Calculated properties

Task: estimate the r2SCAN meta-GGA result for an O atom (bonded to 3 In and 1 Zn at 2.02 to 2.27 Å) in InGaZnO4 in the amorphous phase (quenched, defect-free, sample ID 2) (remark: such values missed their lab check; a learned potential made the glass).
Answer: NQCC C_Q for ¹⁷O 0.63 MHz and EFG tensor asymmetry 0.48